Computed values

## NdMnGe$_3$ (neodymium manganese germanide) (space group Cm, monoclinic)
r2SCAN meta-GGA results
density: 7.10 g/cm³
energy above competing phases: 152 meV/atom
states at Fermi level: 0.44 per eV per atom